Computed values

At the B2GP-PLYP-D3(BJ)//ωB97X-D3(BJ) level, gaseous GaCl2(NEt2) (name: dichloro(diethylamido)gallium) (remark: not checked against measurements) shows a first adiabatic ionization energy of 8.13 eV, an EA_ad of 1.10 eV and a negative-ion vertical detachment energy of 2.22 eV. According to ωB97M-V//ωB97X-D3(BJ), gaseous In(SiCl3)Cl (name: chloro(trichlorosilyl)indium) (remark: not checked against measurements) has a first adiabatic ionization energy of 7.05 eV. According to r²SCAN-D4//ωB97X-D3(BJ), gaseous CoF3 (name: cobalt trifluoride) (remark: not checked against measurements; a ground state's spin is unsure) has a first adiabatic ionization energy of 12.41 eV. At the ωB97M-V//ωB97X-D3(BJ) level, gaseous Fe(CO)4(CNMe) (name: tetracarbonyl(methyl isocyanide)iron) (remark: not checked against measurements; far from the other functionals; the double hybrid and the other functionals disagree) shows a first adiabatic ionization energy of 6.50 eV. At the B2GP-PLYP-D3(BJ)//ωB97X-D3(BJ) level, gaseous ZrF2Cl2 (name: dichlorodifluorozirconium) (remark: not checked against measurements) shows a first adiabatic ionization energy of 11.42 eV, an electron affinity at the fixed neutral geometry of 0.19 eV, an EA_ad of 1.12 eV and a negative-ion vertical detachment energy of 2.09 eV. According to CCSD(T)//ωB97X-D3(BJ), gaseous NHCl (name: chlorohydridonitrogen) (remark: not checked against measurements; a ground state's spin is unsure) has a first adiabatic ionization energy of 10.52 eV. According to ωB97M-V//ωB97X-D3(BJ), gaseous Ga(CH2SiMe3)Cl2 (name: dichloro(trimethylsilylmethyl)gallium) (remark: not checked against measurements) has a first adiabatic ionization energy of 9.44 eV, an EA_ad of 1.24 eV and a negative-ion vertical detachment energy of 2.40 eV. According to ωB97M-V//ωB97X-D3(BJ), gaseous GeMe2(NC4H8) (name: dimethyl(pyrrolidino)germanium) (remark: not checked against measurements) has a first adiabatic ionization energy of 5.56 eV. At the B2GP-PLYP-D3(BJ)//ωB97X-D3(BJ) level, gaseous SiBrI2 (name: bromodiiodosilyl radical) shows a first adiabatic ionization energy of 7.29 eV. At the ωB97M-V//ωB97X-D3(BJ) level, gaseous (CH3)2CHNC(CH3)N (remark: not checked against measurements) shows an adiabatic ionization energy (rearranged cation) of 5.55 eV. According to B2GP-PLYP-D3(BJ)//ωB97X-D3(BJ), gaseous ScH (name: scandium monohydride) (remark: not checked against measurements; a ground state's spin is unsure) has a first adiabatic ionization energy of 6.26 eV, an electron affinity at the fixed neutral geometry of 0.53 eV and an EA_ad of 0.65 eV. According to CCSD(T)//ωB97X-D3(BJ), gaseous PF2Cl (name: chlorodifluorophosphine) (remark: not checked against measurements) has a first adiabatic ionization energy of 10.65 eV, an EA_ad of 0.55 eV and a negative-ion vertical detachment energy of 3.39 eV. At the ωB97M-V//ωB97X-D3(BJ) level, gaseous GeF3Br (name: bromotrifluorogermane) (remark: not checked against measurements) shows a first adiabatic ionization energy of 11.67 eV, an electron affinity at the fixed neutral geometry of 0.43 eV, an EA_ad of 1.90 eV and a negative-ion vertical detachment energy of 3.73 eV. At the CCSD(T)//ωB97X-D3(BJ) level, gaseous CFI3 (name: fluorotriiodomethane) (remark: not checked against measurements) shows an adiabatic ionization energy (rearranged cation) of 9.20 eV, an electron affinity at the fixed neutral geometry of 1.17 eV, an EA_ad of 1.95 eV and a negative-ion vertical detachment energy of 2.21 eV. At the B2GP-PLYP-D3(BJ)//ωB97X-D3(BJ) level, gaseous GaEt2Cl (name: chlorodiethylgallium) (remark: not checked against measurements) shows a first adiabatic ionization energy of 8.70 eV, an EA_ad of 0.45 eV and a negative-ion vertical detachment energy of 1.44 eV. At the r²SCAN-D4//ωB97X-D3(BJ) level, gaseous BH3 (name: borane) shows a first adiabatic ionization energy of 11.71 eV. According to ωB97M-V//ωB97X-D3(BJ), gaseous AsH2(OtBu) (name: (tert-butoxy)arsine) (remark: not checked against measurements; the ion is at best metastable) has a first adiabatic ionization energy of 8.72 eV, an EA_ad of -0.28 eV and a negative-ion vertical detachment energy of 1.25 eV. At the ωB97M-V//ωB97X-D3(BJ) level, gaseous LaI2 (name: lanthanum diiodide) (remark: not checked against measurements) shows a first adiabatic ionization energy of 5.90 eV and an EA_ad of 1.61 eV. At the r²SCAN-D4//ωB97X-D3(BJ) level, gaseous MeCH=NH (name: ethanimine) shows a first adiabatic ionization energy of 9.15 eV. At the PBE0-D3(BJ)//ωB97X-D3(BJ) level, gaseous CF2ICF2I (name: tetrafluoro-1,2-diiodoethane) (remark: not checked against measurements) shows an adiabatic ionization energy (rearranged cation) of 9.27 eV, an electron affinity at the fixed neutral geometry of 0.82 eV, an adiabatic electron affinity (anion is a weakly bound complex of fragments) of 2.06 eV and an anion VDE (anion is a weakly bound complex of fragments) of 3.33 eV. At the r²SCAN-D4//ωB97X-D3(BJ) level, gaseous WF2Cl (name: chlorodifluorotungsten) (remark: not checked against measurements; a ground state's spin is unsure) shows a first adiabatic ionization energy of 8.25 eV. According to ωB97M-V//ωB97X-D3(BJ), gaseous AlCl2(NEt2) (name: dichloro(diethylamido)aluminium) (remark: not checked against measurements) has a first adiabatic ionization energy of 8.07 eV, an EA_ad of 0.59 eV and a negative-ion vertical detachment energy of 1.71 eV. At the ωB97M-V//ωB97X-D3(BJ) level, gaseous CF3CFCFO (remark: not checked against measurements) shows a first adiabatic ionization energy of 10.24 eV. At the ωB97M-V//ωB97X-D3(BJ) level, gaseous SiCl2(dmae) (name: dichloro(2-dimethylaminoethoxo)silicon) (remark: not checked against measurements) shows a first adiabatic ionization energy of 4.71 eV.